Bis(ethylcyclopentadienyl)ruthenium adsorbed on a full inhibitor layer of aniline (bound by aniline → aniline*; 3.3 per nm²), less one molecule per cell, on amorphous HfO2 with 6.7 F per nm² (1.19 nm² cell, gas at 10 Pa) was studied in transition-state theory on ωB97M-V//r²SCAN+rVV10 (remark: not checked against measurements; one patch of a glass that a learned potential made; the slab has a lower form; with estimated vibrations), where its log10 of the equilibrium site occupancy (fraction of sites) by the intact molecule at 250 °C, neglecting reactions equals -3.3.